Calculations on the oxidative addition CuCl(g) + HCl(g) → CuHCl₂(g) with transition-state theory with Eckart tunneling on r2SCAN-D4//ωB97X-D3(BJ) (remark: the same calculation in ωB97M-V missed its lab check on rates; needs a change of spin, so may be far slower; may be far slower at low pressure; a path in another spin may be far faster) yield a decadic logarithm of the infinite-pressure rate coefficient in cm³ s⁻¹ molecule⁻¹ for the triplet route at 100 °C of -35.2, a decadic logarithm of the infinite-pressure rate coefficient in cm³ s⁻¹ molecule⁻¹ for the triplet route at 200 °C of -30.1, a decadic logarithm of the infinite-pressure rate coefficient in cm³ s⁻¹ molecule⁻¹ for the triplet route at 300 °C of -26.7 and a decadic logarithm of the infinite-pressure rate coefficient in cm³ s⁻¹ molecule⁻¹ for the triplet route at 400 °C of -24.4.